DFT results

When Ag on the In site (Ag_In) (site 1 of 3) in In5Sn3 [P4/mmm, #123] (1-in-20 replacement) is calculated with PBEsol, the substitution energy E_sub is 0.24 eV.

When Bi on the Se site (Bi_Se) in ordered PdSe0.5S1.5 [P21, #4] (1-in-4 replacement) is calculated with r2SCAN+rVV10, the substitution energy E_sub is 0.50 eV.

When Ru on the Fe site (Ru_Fe) in FeNi5P [P4/mmm, #123] (1-in-4 replacement) is calculated with r2SCAN+rVV10 (remark: doubtful: it includes the strain energy of another functional's geometry), the substitution energy E_sub is 1.20 eV.

We ran LDA on Al on the Ga site (Al_Ga) (site 3 of 3) in Sr2Ga3 [C2/c, #15] (1-in-18 replacement) (remark: doubtful: it includes the strain energy of another functional's geometry) and found that its substitution energy E_sub is 0.53 eV.

We ran WC on Pb substituting for Zn in ilmenite-type ZnGeO3 [R-3] (1 in 8) (remark: doubtful: it includes the strain energy of another functional's geometry) and found that its substitution energy E_sub is 2.59 eV.

When B on the C site (B_C) in MgCN2 (magnesium carbodiimide) [I-42d, #122] (1-in-8 replacement) is calculated with LDA (remark: doubtful: it includes the strain energy of another functional's geometry), the substitution energy E_sub is 1.10 eV.

When Mn on the Sn site (Mn_Sn) in stannite-type copper cadmium tin selenide (1-in-4 replacement) is calculated with PET-OMat-S (machine-learned potential), the substitution energy E_sub is 0.28 eV.

When Pb on the Sn site (Pb_Sn) (site 5 of 7) in Ni6Sn7Bi [Pm, #6] (1-in-14 replacement) is calculated with PET-OMAD-S (machine-learned potential), the substitution energy E_sub is 0.68 eV.

When I on the Te site (I_Te) in Sc7Te [Cmcm, #63] (1-in-4 replacement) is calculated with r2SCAN, the substitution energy E_sub is 1.11 eV.

We ran r2SCAN+rVV10 on Bi substituting for Sb in Sr4SbTe3 [Pm-3m] (1 in 4) and found that its substitution energy E_sub is 0.25 eV.

When Sb substituting for Te in Pd2MnTe4 [I41/amd] (1 in 16) is calculated with r2SCAN (remark: doubtful), the substitution energy E_sub is 0.25 eV.

We ran LDA on Pt on the Pd site (Pt_Pd) in Ti6PdAu [Pm-3, #200] (1-in-4 replacement) (remark: doubtful: it includes the strain energy of another functional's geometry) and found that its substitution energy E_sub is -1.25 eV.

When Zn on the Au site (Zn_Au) in AuF2 (gold(II) fluoride) [Cmce, #64] (1-in-8 replacement) is calculated with vdW-DF, the substitution energy E_sub is -4.18 eV.

When Cu on the Co site (Cu_Co) (next to 4 B, 2 Co and 9 Fe) in Fe3Co4NiB4 [Amm2, #38] (1-in-12 replacement) is calculated with PBEsol, the substitution energy E_sub is 0.98 eV.

When Co on the Sn site (Co_Sn) in alpha-stannous sulfide (1-in-16 replacement) is calculated with PBEsol, the substitution energy E_sub is 1.95 eV.

We ran r2SCAN+D3(BJ) on S on the O site (S_O) in BaH4O2Br2 [C2/c, #15] (1-in-16 replacement) and found that its substitution energy E_sub is 3.20 eV.

We ran OFR2 on Ga on the Zn site (Ga_Zn) in LaPd4ZnAl2 [R-3m, #166] (1-in-4 replacement) (remark: doubtful: it includes the strain energy of another functional's geometry) and found that its substitution energy E_sub is -0.11 eV.

We ran r2SCAN on Fe substituting for Ni (4-fold site) in Y2RhNi3Ga4 [C222] (1 in 9) and found that its substitution energy E_sub is 0.78 eV.

We ran PBEsol on Al on the In site (Al_In) in ordered In0.5Ga0.5Sb [Pmc21, #26] (1-in-8 replacement) and found that its substitution energy E_sub is -0.08 eV.

When Zn substituting for Ga in GaAlAs2 [P-3m1] (1 in 9) is calculated with optB88-vdW (remark: doubtful: it includes the strain energy of another functional's geometry), the substitution energy E_sub is 0.12 eV.

When Ni on the Zn site (Ni_Zn) in Zn2Al7 [P-31m, #162] (1-in-6 replacement) is calculated with PBEsol, the substitution energy E_sub is -0.85 eV.

When Cu on the Pt site (Cu_Pt) in La6Ir2PtNi [R3, #146] (1-in-4 replacement) is calculated with r2SCAN, the substitution energy E_sub is 2.39 eV.

We ran MACE-MPA-0 (machine-learned potential) on Co on the Zr site (Co_Zr) in Zr2Si (dizirconium silicide) [I4/mcm, #140] (1-in-16 replacement) and found that its substitution energy E_sub is 2.12 eV.

When Sb on the Si site (Sb_Si) in Ba2SiS4 (barium orthothiosilicate) [Ama2, #40] (1-in-4 replacement) is calculated with HSE06 (remark: doubtful: it includes the strain energy of another functional's geometry), the substitution energy E_sub is 2.79 eV.